## Ga4Se3S, Cd substituting for Ga (site 4 of 4) in a sheet, 1 in 16
DFT (PBEsol) results
cell length a: 3.746 Å
b-axis lattice constant: 6.491 Å
out-of-plane distance between the outermost atoms: 4.863 Å
average nearest-neighbor distance at the 4-coordinate dopant site: 2.597 Å
relative variation of the area per atom: 1.875 %